Simulation summary

crystal	symmetry	system	functional	remark	result
Sc₃AlN₄ (scandium aluminum nitride)	R3̄m	-	DFT-HSE06	-	calculated largest energy gap near the Fermi level 1.231 eV; calculated E_LUMO − E_HOMO 1.231 eV
NbPSe	Immm	(100) facet, 3.4 Å thick film	DFT-PBE	-	DOS within ~0.2 eV of E_F 0.830 states/eV per atom
tantalum carbide	-	thin (110)-oriented layer, film thickness ~8 Å	DFT-PBEsol	-	a 3.389 Å; b-axis length 4.793 Å; average nearest-neighbour interatomic distance 2.033 Å; out-of-plane distance between the outermost atoms 6.908 Å
H₂CoO₂	P3̄m1	nanosheet, 2L	r2SCAN+rVV10	-	calculated bandgap 0.00 eV
Ge3SiO8	P2	Bi substituting for Ge (site 1 of 3), 1 in 6	DFT-r2SCAN	doubtful: the moment doesn't fit the electron count, so bands are partly filled on this k-mesh	total magnetic moment per cell 0.503 μ_B; max. atomic spin moment m_s 0.115 μ_B
Ta₅NbC₆ (tantalum niobium carbide)	P2/m	P_C (site 3 of 4), 16.7% P substitution	DFT-PBEsol	-	DOS within ~0.4 eV of E_F 0.394 states/eV per atom
W-Mo compound WMo₅	P2/m	-	DFT-PBEsol	-	DOS within ~0.2 eV of E_F 0.583 states/eV per atom
chromium(III) oxychloride	Pmmn	-	rev-vdW-DF2	-	electron band mass 1.28 m₀